Calculated properties

According to PBEsol, the band of the torsion of OH bonded to Si (one mode per cell) at the reacting site before the step Hf-O-H* + InMe3 → Hf-O-InMe2* + CH4 (earlier: HfCl4 binds at O-H and loses Cl as HCl, then H2O replaces the grafted group's Cl with OH, releasing HCl (three times)) on alpha-cristobalite SiO2 (101) surface carrying 4.9 × 10¹⁴ single silanols/cm² (1.6 nm² cell) (remark: such values missed their lab check in r2SCAN+rVV10) has a harm. freq. of 870 cm-1.
According to rev-vdW-DF2, an ordered monolayer of the thiol C11H25NS (R-SH → RS* + H*, R = 11-aminoundecyl, H* on a surface anion) on adsorbate-free monoclinic HfO2(001) surface (remark: this kind of calculation missed its lab check) has a preferred areal density based on per-molecule energy (2.53 versus 3.79) of 3.79 molecules/nm².
At the PBEsol ΔSCF on HSE06 geometries level, an N atom (bonded to 1 H at 1.02 Å and 2 Si at 1.71 to 1.75 Å; 3.2 Å from the defect's centre; 2.2 Å into the amorphous Si3N4 from the interface at the N face (000-1) of GaN) at an N vacancy (charge +3; 5.3 Å into the amorphous Si3N4 from the interface at the N face (000-1) of GaN) in a stack of Si3N4 on polar GaN surfaces (remark: atoms' shifts narrowly missed their lab check; one small model of the interface; includes a wider rearrangement of the stack; includes this model's interface dipole) shows a N 1s BE shift (reference: mean line position inside defect-free GaN) of 0.97 eV, an initial-state component of the N 1s binding-energy shift, referenced to the average peak position inside the pristine GaN of 0.03 eV and a screening contribution to the N 1s core-level shift, referenced to the average inside the GaN without the defect of 0.94 eV.
According to r2SCAN+rVV10, Ta on Ge's site in Ge4SeS3 in P-1 (an ordered alloy, on the 2i site with 3 S neighbours at a mean 2.44 Å) (remark: the spin is unsure) has an on-site magnetic moment of Ta in the -2 charge state, integrated over the PAW sphere of 0.53 Bohr magnetons.
According to a mean-field microkinetic model on optB88-vdW//rev-vdW-DF2 (worse than guessing on published processes), H2O-based thermal ALD of ruthenium from [Ru(η⁵-2,4-Me2C5H5)2] on Ru(0001) (doses: 10 Pa for 2 s then 100 Pa for 10 s, with 5 s purges, dmpd: 2,4-dimethylpentadienyl) (remark: this model missed its lab check; the model has no sink for the precursor's carbon, so any that stays limits growth; self-limited growth) has a net growth per cycle (GPC) of Ru at 300 °C of 1.4 atoms/nm² and a net growth per cycle (GPC) of Ru at 400 °C of 1.7 atoms/nm².
According to HSE06-D3(BJ)//r2SCAN+rVV10, the ligand transfer F* + AlCl(CH3)2 → Cl* + AlF(CH3)2, which hands Cl to a top Al atom (originally bonded to 5 F) on (11-20) surface of α-AlF3 (1.39 nm² cell) (remark: not checked against measurements) has an energy of the deepest minimum found relative to the separated reactants of -2.31 eV and a ΔE_reaction, most strongly bound state found to noninteracting products of 2.34 eV.
According to PBEsol + non-self-consistent spin-orbit coupling on rescaled r2SCAN geometries, a freestanding 0.52 nm thick membrane with (0001) surface orientation, made of Pt2Al3 in P-3m1 (5 atomic layers, both faces Al-terminated and cut 0.97 Å above the next Pt layer) has a density of states at the Fermi level of 0.340 states/(eV atom).
According to r2SCAN+rVV10, the short-circuited TiN(111)/Pca2_1-HfO2(001)/TiN(111) heterostructure with each electrode terminated by its Ti plane (8 cation planes thick, rock-salt TiN strained to fit the film, abrupt single-domain model, polarization counted from cubic fluorite, with 1/2 O removed and 1/2 F added for each outermost cation at its top interface, polarized toward the top interface) (remark: not checked against measurements; includes any change in the interface's reconstruction) has an energy change from the stoichiometric interface (relative to O2 and F2 at 0 K, uncorrected) of 0.58 eV per O replaced.
At the binary-encounter-Bethe (BEB) theory on G0W0 levels//ωB97X-D3(BJ) level, gaseous Ni(CO)2(PMe3) (name: dicarbonyl(trimethylphosphine)nickel) (remark: not checked against measurements) shows an electron-impact total ionization cross section (TICS) at 8 eV of 0.201 Å², an electron-impact total ionization cross section (TICS) at 10 eV of 0.914 Å², an electron-impact total ionization cross section (TICS) at 12 eV of 1.69 Å², an electron-impact total ionization cross section (TICS) at 15 eV of 3.31 Å², an electron-impact total ionization cross section (TICS) at 20 eV of 8.05 Å² and an electron-impact total ionization cross section (TICS) at 30 eV of 15.3 Å².
At the r2SCAN level, an In atom (bonded to 5 O; 3.19 Å from the defect) at an O vacancy with one H 4.1 Å away (charge -1; as H on metal; the missing O was bonded to 1 In and 2 Ga; the metals nearest to the vacant site are In at 1.6 Å, In at 1.6 Å, In at 2.9 Å, In at 3.2 Å and Ga at 3.5 Å) in a-InGaO (In:Ga = 2:1) (remark: such values missed their lab check, which had only other elements; a learned potential made the glass; metals trap two of the electrons, and in HSE06 such forms are almost never as stable as charge +1) shows a ¹¹⁵In quadrupole coupling C_Q (eQV_zz/h) of 194 MHz and an asymmetry parameter of the nuclear quadrupole interaction of 0.76.
At the r2SCAN level, O_{i} migration in ZrC (zirconium carbide) in Fm-3m (at rest O takes a site of C and pushes that atom out, at the highest saddle for diffusion in three dimensions, O next to 1 C) shows a lower vibrational energy ħω of O perpendicular to the migration path (host atoms fixed) of 88 meV and an energy ħω of the higher of the two O modes transverse to the diffusion path (frozen lattice) of 97 meV.
According to PBEsol ΔSCF on r2SCAN+rVV10 geometries, a surface Ge atom (bonded to 3 Ge, and to Si of the adsorbate; 0.4 Å below the adsorbate-free surface's top heavy atom) beside intact adsorbed Si2Cl6 on bare Ge(100), with buckled dimers (p(2×2)) (coverage 0.78 per nm²) (remark: its lab check passed, but had no case like this; a 3p hole stands in for the 3d one; at best metastable, as a reacted form is lower) has a Ge 3d5/2 binding energy (referenced to the vacuum level of the adsorbate-free surface, calibrated to one measured line) of 33.83 eV and a XPS chemical shift of Ge 3d5/2 from the substrate component of 0.00 eV.